Computed values

RPBE on rescaled r2SCAN geometries gives a suspended (100)-oriented film, 0.22 nm in thickness, of cobalt monosilicide (CoSi) in #198 (4-atomic-layer slab, Co/Si termination on both sides, each cleaved 0.87 Å above the next Co/Si layer, in-plane current along the more conductive <100> direction at 300 K) (remark: not checked against measurements; the relaxation wasn't fully converged; functionals differ widely on its moments) a ballistic conductance per width of 2.65 G₀/nm, a ballistic conductance per cross-sectional area of 0.922 ×10¹⁵ S/m², a ratio to the bulk's ballistic conductance per area of 12.2, a ratio to the bulk's conductivity (at the same constant relaxation time) of 39.4 and a share of the ballistic conductance in the majority spin channel of 56 %. r2SCAN on rescaled PBEsol geometries predicts that a free-standing 2.26 nm thick (111) film of Pt in Fm-3m (10 atomic layers, 300 K, current along [1-21]) (remark: not checked against measurements) has a ballistic conductance per width of 52.1 G₀/nm, a ballistic conductance per cross-sectional area of 1.77 ×10¹⁵ S/m², a ratio to the bulk's ballistic conductance per area of 0.860 and a ratio to the bulk's conductivity (at the same constant relaxation time) of 0.730. RPBE on rescaled r2SCAN geometries predicts that a suspended (10-10)-oriented film, 0.84 nm in thickness, of molybdenum monophosphide (MoP) in #187 (6-atomic-layer slab with inequivalent surfaces, ordered Cl overlayer adsorbed on the P-terminated top at a coverage of 9.7 atoms nm⁻², current in the [1-210] direction at 300 K) (remark: not checked against measurements; the adsorbed atoms are so close that they probably repel and overlap) has a ballistic conductance per width of 7.36 G₀/nm, a ballistic conductance per cross-sectional area of 0.674 ×10¹⁵ S/m², a ratio to the bulk's ballistic conductance per area of 1.12, a ratio to the bulk's conductivity (at the same constant relaxation time) of 0.696 and a ratio to the clean film's ballistic conductance (along the same crystal direction) of 0.958. PBEsol + non-self-consistent spin-orbit coupling on rescaled r2SCAN geometries gives a free-standing 0.46 nm thick (100) film of ZrN in Fm-3m (2 atomic layers, 300 K, current along [001]) (remark: not checked against measurements) a ballistic conductance per width (Fermi level shifted by -0.2 eV) of 6.33 G₀/nm, a ballistic conductance per width (Fermi level shifted by -0.1 eV) of 6.97 G₀/nm, a ballistic conductance per width (Fermi level shifted by +0.1 eV) of 7.77 G₀/nm and a ballistic conductance per width (Fermi level shifted by +0.2 eV) of 7.98 G₀/nm. PBEsol on rescaled r2SCAN geometries predicts that a free-standing 0.7 nm thick (10-10) film of Ru in P63/mmc (6 atomic layers, both faces Ru-terminated and cut 0.78 Å above the next layer, 300 K, current along [0001]) (remark: not checked against measurements; functionals differ widely on its moments) has a ballistic conductance per width (Fermi level shifted by -0.2 eV) of 11.9 G₀/nm, a ballistic conductance per width (Fermi level shifted by -0.1 eV) of 11.8 G₀/nm, a ballistic conductance per width (Fermi level shifted by +0.1 eV) of 10.7 G₀/nm and a ballistic conductance per width (Fermi level shifted by +0.2 eV) of 9.77 G₀/nm. PBEsol on rescaled r2SCAN geometries predicts that a suspended (100)-oriented film, 1.04 nm in thickness, of ruthenium monoaluminide (RuAl) in #221 (conduction along [011] at 300 K, ordered array of 5.6 hydrogen adatoms per nm² on the upper face of 7 atomic layers ending in aluminum on both sides) (remark: not checked against measurements) has a ballistic conductance per width (Fermi level shifted by -0.2 eV) of 12.5 G₀/nm, a ballistic conductance per width (Fermi level shifted by -0.1 eV) of 12.1 G₀/nm, a ballistic conductance per width (Fermi level shifted by +0.1 eV) of 9.42 G₀/nm and a ballistic conductance per width (Fermi level shifted by +0.2 eV) of 8.34 G₀/nm. r2SCAN predicts that a suspended (110)-oriented film, 2.33 nm in thickness, of IrAl in #221 (d = 11 ML, current parallel to [001], T = 300 K) (remark: not checked against measurements) has a ballistic conductance per width (Fermi level shifted by -0.2 eV) of 14.5 G₀/nm, a ballistic conductance per width (Fermi level shifted by -0.1 eV) of 13.5 G₀/nm, a ballistic conductance per width (Fermi level shifted by +0.1 eV) of 13.1 G₀/nm and a ballistic conductance per width (Fermi level shifted by +0.2 eV) of 12.8 G₀/nm. r2SCAN gives a suspended (101)-oriented film, 0.42 nm in thickness, of iridium monosilicide (IrSi) in #62 (6-atomic-layer slab, both surfaces Ir-terminated, unrelaxed spacing of 0.21 Å to the subsurface Si layer, T = 300 K, transport along [10-1]) (remark: not checked against measurements; partly reconstructed from the ideal cut) a ballistic conductance per width (Fermi level shifted by -0.2 eV) of 2.08 G₀/nm, a ballistic conductance per width (Fermi level shifted by -0.1 eV) of 2.22 G₀/nm, a ballistic conductance per width (Fermi level shifted by +0.1 eV) of 1.72 G₀/nm and a ballistic conductance per width (Fermi level shifted by +0.2 eV) of 1.79 G₀/nm. r2SCAN predicts that a free-standing 1.4 nm thick (110) film of Ta in Im-3m (6 atomic layers, 300 K, current along [001]) (remark: not checked against measurements) has a ballistic conductance per width of 29.4 G₀/nm, a ballistic conductance per cross-sectional area of 1.62 ×10¹⁵ S/m², a ratio to the bulk's ballistic conductance per area of 0.920 and a ratio to the bulk's conductivity (at the same constant relaxation time) of 0.852. r2SCAN gives a suspended (110)-oriented film, 0.67 nm in thickness, of molybdenum (Mo) in #229 (thickness: 3 atomic layers, top-side adsorbate: ordered N at 7.1 atoms/nm², temperature: 300 K, transport direction: [001]) (remark: not checked against measurements) a ballistic conductance per width of 7.83 G₀/nm, a ballistic conductance per cross-sectional area of 0.907 ×10¹⁵ S/m², a ratio to the bulk's ballistic conductance per area of 0.736, a ratio to the bulk's conductivity (at the same constant relaxation time) of 0.528 and a ratio to the clean film's ballistic conductance (along the same crystal direction) of 0.611. r2SCAN on rescaled PBEsol geometries gives a suspended (111)-oriented film, 0.8 nm in thickness, of cobalt metal (Co) in #225 (d = 4 ML, current parallel to [1-21], T = 300 K) (remark: not checked against measurements; a lower magnetic state may have been missed) a ballistic conductance per width (Fermi level shifted by -0.2 eV) of 11.8 G₀/nm, a ballistic conductance per width (Fermi level shifted by -0.1 eV) of 12.8 G₀/nm, a ballistic conductance per width (Fermi level shifted by +0.1 eV) of 11.9 G₀/nm and a ballistic conductance per width (Fermi level shifted by +0.2 eV) of 11.5 G₀/nm. r2SCAN predicts that a suspended (001)-oriented film, 1.19 nm in thickness, of platinum monosilicide (PtSi) in #62 (16-atomic-layer slab, both surfaces Si-terminated, unrelaxed spacing of 0.66 Å to the subsurface Pt layer, T = 300 K, transport along [010]) (remark: not checked against measurements) has a ballistic conductance per width of 7.15 G₀/nm, a ballistic conductance per cross-sectional area of 0.465 ×10¹⁵ S/m², a ratio to the bulk's ballistic conductance per area of 1.08 and a ratio to the bulk's conductivity (at the same constant relaxation time) of 0.965. RPBE on rescaled r2SCAN geometries predicts that a suspended (010)-oriented film, 1.24 nm in thickness, of titanium disilicide (TiSi2) in #70 (a < b < c setting, 18 atomic planes, Si-terminated top and bottom, as-cut spacing of 0.72 Å to the next Ti plane, 300 K, I ∥ [100]) (remark: not checked against measurements) has a ballistic conductance per width (Fermi level shifted by -0.2 eV) of 10.2 G₀/nm, a ballistic conductance per width (Fermi level shifted by -0.1 eV) of 9.60 G₀/nm, a ballistic conductance per width (Fermi level shifted by +0.1 eV) of 8.35 G₀/nm and a ballistic conductance per width (Fermi level shifted by +0.2 eV) of 6.66 G₀/nm. PBEsol on rescaled r2SCAN geometries predicts that a suspended (0001)-oriented film, 3.02 nm in thickness, of osmium (Os) in #194 (d = 14 ML, current parallel to [11-20], T = 300 K) (remark: not checked against measurements) has a ballistic conductance per width of 48.5 G₀/nm, a ballistic conductance per cross-sectional area of 1.25 ×10¹⁵ S/m², a ratio to the bulk's ballistic conductance per area of 1.05 and a ratio to the bulk's conductivity (at the same constant relaxation time) of 0.986. PBEsol on rescaled r2SCAN geometries predicts that a suspended (110)-oriented film, 0.76 nm in thickness, of copper (Cu) in #225 (thickness: 6 atomic layers, top-side adsorbate: ordered N at 5.5 atoms/nm², temperature: 300 K, transport direction: [001]) (remark: not checked against measurements) has a ballistic conductance per width of 4.77 G₀/nm, a ballistic conductance per cross-sectional area of 0.489 ×10¹⁵ S/m², a ratio to the bulk's ballistic conductance per area of 0.437, a ratio to the bulk's conductivity (at the same constant relaxation time) of 0.305 and a ratio to the clean film's ballistic conductance (along the same crystal direction) of 0.462. PBEsol gives a suspended (110)-oriented film, 0.8 nm in thickness, of cobalt monoaluminide (CoAl) in #221 (d = 4 ML, current parallel to [1-10], T = 300 K) (remark: not checked against measurements) a ballistic conductance per width of 5.76 G₀/nm, a ballistic conductance per cross-sectional area of 0.559 ×10¹⁵ S/m², a ratio to the bulk's ballistic conductance per area of 1.28 and a ratio to the bulk's conductivity (at the same constant relaxation time) of 0.897.